compound  symmetry  system  functional  remark  result
diamond cubic Si  -  In_i diffusion, path: the lowest for long-range travel, charge +1  DFT (r2SCAN)  a rival form or path lies close; this method missed its lab check  lowest principal value of the saddle's elastic dipole less the ground state's orientation average (positive if it expands the crystal) -2.2 eV; middle principal value of the saddle's elastic dipole less the ground state's orientation average (positive if it expands the crystal) 3.0 eV; highest principal value of the saddle's elastic dipole less the ground state's orientation average (positive if it expands the crystal) 5.0 eV
elementary step Ta(C2H4)F4* + * → TaF4* + C2H4* on Al-terminated Al3Ta(110)  -  -  harmonic transition-state theory on r2SCAN+rVV10//rev-vdW-DF2  the same calculation in rev-vdW-DF2 missed its lab check on barriers  log10 of the forward rate constant in s⁻¹ (200 °C) 4.4; log10 of the forward rate constant in s⁻¹ (300 °C) 6.1; log10 of the forward rate constant in s⁻¹ (400 °C) 7.4; log10 of the backward rate constant in s⁻¹ (300 °C, per site at unit coverages) 10.8
SiO2 (amorphous, densified)  -  one NH3 molecule, at one cell's lowest site, centred 2.12 Å from the nearest atom of the undisturbed glass, closest contact N to Si 1.92 Å, at rest  r2SCAN+rVV10  the glass is a bond-switching model  harmonic wavenumber of the guest with the glass held still (highest mode) 3510 cm-1; harmonic wavenumber of the guest with the glass held still (2nd highest mode) 3500 cm-1; harmonic wavenumber of the guest with the glass held still (3rd highest mode) 3420 cm-1; harmonic wavenumber of the guest with the glass held still (4th highest mode) 1640 cm-1; harmonic wavenumber of the guest with the glass held still (5th highest mode) 1600 cm-1; harmonic wavenumber of the guest with the glass held still (6th highest mode) 1390 cm-1
gas-phase dissociative ionization e⁻ + NiCl2(py) → NiCl(py) + Cl⁺ + 2 e⁻  -  py: pyridine  ωB97M-V//ωB97X-D3(BJ)  not checked against measurements; an electronic state is unsure  thermochemical threshold energy at 0 K 16.32 eV
reaction Ti(N(CH3)2)3(Cp)* → Ti(cyclo[CCHCHCHCH])(N(CH3)2)3* + H* on N/Ti-terminated TiN(100)  -  -  RPBE//rev-vdW-DF2  this method puts whole depositions too far uphill  reaction energy (each species adsorbed separately) 0.56 eV
gaseous 1-isopropylcyclopentadiene (iPrCpH)  -  C atom (bonded to 3 C), isolated molecule  r2SCAN+rVV10  -  shortest bond length C-C 1.35 Å; longest bond length C-C 1.50 Å
a-In–Ga–Zn–O with cation ratio In:Ga:Zn = 1:1:2  -  Zn atom (bonded to 4 O; 3.31 Å from the defect) at interstitial H (charge -1; as a hydroxyl; nearest metals Zn at 2.5 Å, Zn at 2.5 Å, Zn at 2.6 Å, Ga at 2.7 Å and In at 2.8 Å)  DFT (r2SCAN)  such values missed their lab check; a learned potential made the glass; metals trap two of the electrons, and in HSE06 such forms are almost never as stable as charge +1; includes a lasting rearrangement of the glass  quadrupole coupling C_Q of ⁶⁷Zn 22.1 MHz; field-gradient asymmetry η 0.78
the transition state of the gas-phase oxidative addition RhCl(CO)2 + CH3CH2I → Rh(C2H5)ClI(CO)2  -  singlet path  ωB97X-D3(BJ)  -  C-I distance (breaking bond) 2.60 Å; C-I Mayer bond order (breaking bond) 0.52; Rh-C distance (forming bond) 2.41 Å; Rh-C Mayer bond order (forming bond) 0.45; Rh-I distance (forming bond) 2.56 Å; Rh-I Mayer bond order (forming bond) 0.73
zinc-blende GaAs  F-43m  Se on As's site, charge +1  hybrid DFT (HSE06)  -  on-site force constant of Se (in any direction) 7.7 eV/Å²
wurtzite GaN  P63mc  interstitial Fe, in the lowest form on its migration path  hybrid DFT (HSE06)  not checked against measurements  relaxation volume (charge +2, Fermi level at the valence band top) 13.7 Å³; relaxation volume (charge +2, Fermi level at the conduction band bottom) 25.9 Å³
amorphous oxide of In and Zn in the atomic ratio 1:5  -  O atom (of a hydroxyl; neighbours Zn at 1.98 Å (which has 3 O), Zn at 2.06 Å (5 O), In at 2.27 Å (7 O); H at 0.972 Å; 0.97 Å from the defect) at interstitial H (charge -1; as a hydroxyl; nearest metals Zn at 2.4 Å, Zn at 2.5 Å, Zn at 2.5 Å, Zn at 2.5 Å and Zn at 2.6 Å)  HSE06 on r2SCAN geometries  such values missed their lab check; a learned potential made the glass; it may ionize in a larger cell; metals trap two of the electrons, and in HSE06 such forms are almost never as stable as charge +1  quadrupole coupling C_Q of ¹⁷O -6.58 MHz; field-gradient asymmetry η 0.28
Mo(CH3C(CH2)(CH3)N) adsorbed on Si-terminated hexagonal MoSi2(10-11)  -  -  rev-vdW-DF2  -  net Bader charge on the adsorbate -1.14 e; work function change on adsorption (one adsorbate per 1.07 nm²) -0.70 eV; highest harmonic wavenumber of the adsorbate 3013 cm-1
the reaction Mo(N(CH3)2)2(NH2)* → Mo(N(CH3)2)2* + NH2* on Mo/N-terminated β-Mo2N(001)  -  -  harmonic transition-state theory on RPBE//rev-vdW-DF2  -  log10 of the forward rate constant in s⁻¹ (200 °C) -0.4; log10 of the forward rate constant in s⁻¹ (300 °C) 1.7; log10 of the forward rate constant in s⁻¹ (400 °C) 3.2; log10 of the backward rate constant in s⁻¹ (300 °C, per site at unit coverages) 5.3
rock salt Al0.75Sc0.25N with In on 4.17% of the cation sites  -  stress-free, one quasi-random Al34Sc12In2N48 cell  DFT (r2SCAN)  the same calculation in r2SCAN+rVV10 missed its lab check  energy relative to the wurtzite phase 244.6 meV per formula unit
amorphous In-Ga-Zn oxide (In:Ga:Zn = 4:2:3)  -  O atom (bonded to 3 In; 3.57 Å from the defect) at an O vacancy holding one H (charge -1; as H on metal; the missing O was bonded to 3 In and 1 Zn; nearest metals In at 1.9 Å, In at 2.2 Å, In at 2.2 Å, In at 2.4 Å and Zn at 2.9 Å)  DFT (r2SCAN)  such values missed their lab check; a learned potential made the glass; it may ionize in a larger cell; metals trap two of the electrons, and in HSE06 such forms are almost never as stable as charge +1  quadrupole coupling C_Q of ¹⁷O 3.35 MHz; field-gradient asymmetry η 0.88
porous organosilicate glass (SiCOH) with a CH3:Si ratio of 2:3 (Si27C18O45H54 model)  -  reaction Si-CH3 + H2 → Si-H + CH4 of one molecule with one Si-CH3 bond, at one 1.84 Å bond picked as typical, with the attacked Si bonded to 3 O and 1 C, and the leaving C to 3 H and 1 Si at angles of 111°, 111° and 112° to the bond  r2SCAN+rVV10  this method missed its lab check on reaction energies; the glass is a bond-switching model  reaction energy (from the free gas and the empty glass, with the by-product removed to the gas, negative if favourable) -0.03 eV
electron-induced ion-pair dissociation of gaseous CuCl(OH2) into H2O⁺ and CuCl⁻  -  -  PBE0-D3(BJ)//ωB97X-D3(BJ)  not checked against measurements  thermochemical threshold energy at 0 K 12.17 eV
amorphous InGaZnO4 of low density (4.75 g/cm³)  -  Ga atom (neighbours O at 1.81, 1.84 and 1.84 Å; H at 1.65 Å; nearest metal In at 2.97 Å; 1.65 Å from the defect) at an O vacancy holding one H (charge +1; as H on metal; the missing O was bonded to 1 Ga and 3 Zn; nearest metals Ga at 1.7 Å, Zn at 2.0 Å, Zn at 2.3 Å, Zn at 2.6 Å and Ga at 3.8 Å)  LAK ΔSCF on r2SCAN geometries  not checked against measurements; a learned potential made the glass; without the cell's charged background, about 0.2 eV higher per unit of positive charge  core-level Ga 2p binding-energy shift (relative to its element's mean in the defect-free film) 0.38 eV
tetragonal TiPbO3  -  Cu_Pb center  DFT (r2SCAN)  -  Bader charge of the Cu atom (defect charge +1) 1.27 e; Bader charge of the Cu atom (defect charge 0) 1.12 e; Bader charge of the Cu atom (defect charge -1) 0.75 e
bare C54-TiSi2(001)  -  reaction MoCp2H2 → MoH(C5H5)2* + H* (MoCp2H2 = bis(cyclopentadienyl)dihydridomolybdenum), 1.57 nm² cell, gas at 10 Pa  transition-state theory on optB88-vdW//r2SCAN+rVV10  r2SCAN+rVV10 missed its lab check on sticking probabilities; a higher saddle may lie on the way; a structure isn't fully relaxed; assumes that the H is carried off; the adsorbed molecule has a nearly broken bond; the slab has a lower form  log10 of the net rate per site in s⁻¹, ignoring competing reactions (150 °C) 4.2; log10 of the net rate per site in s⁻¹, ignoring competing reactions (250 °C) 4.2; log10 of the net rate per site in s⁻¹, ignoring competing reactions (350 °C) 4.1; log10 of the net rate per site in s⁻¹, ignoring competing reactions (450 °C) 4.1
NH2/NH-terminated amorphous Si3N4 (4.3 NH2/nm², 4.3 NH/nm²)  -  Mo(CO)6 adsorbed on a full inhibitor layer of 1,2,4-triazole (bound by triazole + NH2* → C2H2N3* + NH3; 3.4 per nm²), less one molecule per cell,, 1.16 nm² cell  optB88-vdW//r2SCAN+rVV10  not checked against measurements; one patch of a glass that a learned potential made; the slab has a lower form  molecular adsorption energy (negative if bound) -0.87 eV
monoclinic (P21/c) HfO2 with Sc on 12.5% of cation sites and F on 6.25% of anion sites  -  stress-free, one quasi-random Hf28Sc4O60F4 cell  r2SCAN+rVV10  not checked against measurements  shortest edge of the pseudocubic cell 5.105 Å; middle edge of the pseudocubic cell 5.166 Å; longest edge of the pseudocubic cell 5.276 Å
amorphous oxide of In and Ga in the atomic ratio 1:5  -  Ga atom (bonded to 5 O at 1.81 to 2.09 Å), defect-free, quenched sample 2  LAK on r2SCAN geometries  such values missed their lab check; a learned potential made the glass  quadrupole coupling C_Q of ⁷¹Ga -25.3 MHz
gas-phase reaction SiH(NMe2)3 + NH3 → Si(NH2)(NMe2)3 + H2  -  -  PBE0-D3(BJ)  -  reaction enthalpy at 298 K -50.0 kJ/mol; reaction entropy at 298 K and 1 bar -28 J/(mol K)
Ti5Si3  P63/mcm  dissolved Al, rich limits set by the pure elements or spontaneous vacancies, ignoring other compounds  RPBE on r2SCAN geometries  the same calculation in r2SCAN missed its lab check  equilibrium activation energy of diffusion by Ti vacancies, from its most stable site (Ti-rich) 6.83 eV; equilibrium activation energy of diffusion by Ti vacancies, from its most stable site (Si-rich) 3.76 eV
the gas-phase dissociation HC3N → NCCC + H  -  parent molecule: cyanoacetylene  PBE0-D3(BJ)//ωB97X-D3(BJ)  not checked against measurements  bond dissociation energy at 0 K 5.73 eV
CO2 adsorbate on the clean (0001) surface of cobalt  -  coverage 1.19 per nm², intact  r2SCAN+rVV10  -  deformation energy of the surface 0.00 eV; deformation energy of the adsorbate 0.00 eV; interaction energy of the deformed adsorbate and surface -0.23 eV; nonlocal dispersion term of the adsorption energy -0.15 eV; zero-point energy change on adsorption 0.00 eV; highest harmonic wavenumber of the adsorbate 2383 cm-1
Σ3 (110)/(114)[1-10] asymmetric tilt grain boundary in rock-salt TiC  -  -  PBEsol + Landauer transport  the same calculation in r2SCAN missed its lab check on pure metals' clean boundaries; may depend on the cell's size  specific resistance 16.5 fΩ m²; mean electron reflection probability (incident from the (110) grain) 84.1 %; mean electron reflection probability (incident from the (114) grain) 83.8 %; Landauer conductance per area 0.05088 ×10¹⁵ S/m²
one Ti atom replacing one Si atom 1.4 Å under the Si-terminated (111) face of NiSi2  -  -  r2SCAN+rVV10 on rescaled rev-vdW-DF2 geometries  the same calculation in rev-vdW-DF2 missed its lab check on pure metals  substitution energy (Ti taken from solid Ti, Si returned to solid Si) -0.08 eV; segregation energy (from the like site 4.6 Å deep, negative if this site is favored) 0.39 eV
non-crystalline Ga2O3  -  O atom (bonded to 4 Ga; 3.69 Å from the defect) at interstitial H (charge -1; as H on metal; nearest metals Ga at 1.5 Å, Ga at 2.9 Å, Ga at 2.9 Å, Ga at 3.0 Å and Ga at 3.3 Å)  LAK on r2SCAN geometries  such values missed their lab check; a learned potential made the glass; usually not the lowest form at this charge  quadrupole coupling C_Q of ¹⁷O -4.33 MHz
ScRuSi  Pnma  r2SCAN structure, axes b < a < c  LAK  -  ballistic conductance per area (across the (001) plane) 0.544 ×10¹⁵ S/m²; ballistic conductance per area (across the (100) plane) 0.392 ×10¹⁵ S/m²; ballistic conductance per area (across the (010) plane) 0.654 ×10¹⁵ S/m²; ballistic conductance per area (across the (110) plane) 0.592 ×10¹⁵ S/m²; ballistic conductance per area (across the (101) plane) 0.483 ×10¹⁵ S/m²; ballistic conductance per area (across the (011) plane) 0.648 ×10¹⁵ S/m²
decomposition CH3CH(C)CH3* → CH3C(C)CH3* + H* over Al-terminated γ-TiAl(110)  -  -  harmonic transition-state theory on rev-vdW-DF2  this method missed its lab check on barriers  log10 of the forward rate constant in s⁻¹ (200 °C) 5.4; log10 of the forward rate constant in s⁻¹ (300 °C) 6.8; log10 of the forward rate constant in s⁻¹ (400 °C) 7.8; log10 of the backward rate constant in s⁻¹ (300 °C, per site at unit coverages) 5.1